Simulation summary

trigonal Al$_2$B$_4$N$_5$As (P$\bar{3}$m1) by PET-OMAD-S (machine-learned potential) (remark: doubtful: it includes the strain energy of another functional's geometry) => formation energy -0.27 eV/atom
BaLa3Sb3S (P-6m2) by DFT (PBE) => formation energy -1.24 eV/atom
orthorhombic SnPbSSe (Pmm2) by DFT (PBE) => formation energy -0.48 eV/atom
HfCoNiSi2 (I-4m2) by DFT (PBEsol) => formation energy -0.81 eV/atom
orthorhombic Al$_8$CaBa (Cmmm) by r2SCAN meta-GGA (remark: doubtful: it includes the strain energy of another functional's geometry) => formation energy -0.24 eV/atom
orthorhombic InSbPAs (Pmm2) by LAK (remark: doubtful: it includes the strain energy of another functional's geometry) => formation energy 0.09 eV/atom
cubic tin antimonide (F$\bar{4}$3m) by r2SCAN meta-GGA => formation energy 0.24 eV/atom
In2GaAlO4 (P-6m2) by MACE-MPA-0 (machine-learned potential) => formation energy -1.86 eV/atom
monoclinic ZrSi$_2$N$_4$ (Cc) by r2SCAN meta-GGA (remark: doubtful: it includes the strain energy of another functional's geometry) => formation energy -1.26 eV/atom
trigonal GaInNAs (P3m1) by DFT (PBEsol) => formation energy -0.04 eV/atom
hexagonal silica (P6$_3$22) by SevenNet-l3i5 (machine-learned potential) => formation energy -2.80 eV/atom [measured: SiO2 (alpha quartz, P3121): formation enthalpy -910.94 kJ/mol, or -3.1471 eV/atom]
cubic TiHfBiNaO$_6$ (F$\bar{4}$3m) by MACE-MPA-0 (machine-learned potential) => formation energy -2.59 eV/atom